compound & functional & remark & log10 of the forward rate constant in s⁻¹ at 200 °C & log10 of the forward rate constant in s⁻¹ at 300 °C & log10 of the forward rate constant in s⁻¹ at 400 °C & log10 of the reverse rate constant in s⁻¹ at 300 °C, per site at unit coverages & reactive sticking coefficient at 300 °C (log10) \\
\hline
dissociation of adsorbed CH3CH2CHCH2 into adsorbed CH3CHCHCH2 and H on Ru(10-11) & harmonic transition-state theory on optB88-vdW//rev-vdW-DF2 & the same calculation in rev-vdW-DF2 missed its lab check on barriers & 11.9 & 12.1 & 12.3 & 7.0 & 0.0 \\